{"compound": "Y4SnSbTe2", "space_group": "P2/m", "system": "antimony-121 Mössbauer spectra", "method": "r2SCAN+rVV10", "isomer shift (IS) at the Sb site relative to InSb [mm/s]": 1.64, "e²qQ for Sb [mm/s]": -0.84, "Vzz at the Sb nucleus [×10²¹ V/m²]": 1.92, "(Vxx − Vyy)/Vzz at the Sb site": 0.51}
{"compound": "La3Ag3Sb4", "space_group": "I-43d", "system": "antimony-121 Mössbauer spectra", "method": "r2SCAN+rVV10", "isomer shift (IS) at the Sb site relative to InSb [mm/s]": 0.69, "e²qQ for Sb [mm/s]": 7.69, "Vzz at the Sb nucleus [×10²¹ V/m²]": -17.5, "(Vxx − Vyy)/Vzz at the Sb site": 0.00}